Simulation summary

Calculations on the reaction O-H* + TaCl5 → O-TaCl4* + HCl (first ligand exchange) on hydroxylated hexagonal La2O3(0001) (10.0 OH nm⁻²) (surface cell area 1.20 nm²) with r2SCAN+rVV10 (remark: the saddle covers only a later part of the step; the saddle may be that of another motion) yield a Bader atomic charge Q(Ta) of the reacting atom in the transition-state structure of 2.63 e and a Bader atomic charge Q(Cl) of the reacting atom in the transition-state structure of -0.33 e.

Calculations on the reaction (O)2Ta(NMe2)3* + H2O → (O)2Ta(NMe2)2(OH)* + HNMe2 (co-reactant's ligand exchange; following O-H* + Ta(NMe2)5 → O-Ta(NMe2)4* + HNMe2 and then O-H* + O-Ta(NMe2)4* → (O)2Ta(NMe2)3* + HNMe2; the grafted Ta is bonded to two O of the surface) on amorphous SiO2 with 4.1 × 10¹⁴ OH groups/cm² (1.45 nm² surface cell) with r2SCAN+rVV10 (remark: one patch of a glass that a learned potential made; charges from the smooth valence density) yield an effective Bader charge at the TS geometry of the Ta atom taking part in the reaction of 2.73 e, an effective Bader charge at the TS geometry of the N atom taking part in the reaction of -1.26 e, an effective Bader charge at the TS geometry of the O atom taking part in the reaction of -1.30 e and an effective Bader charge at the TS geometry of the H atom taking part in the reaction of 0.60 e.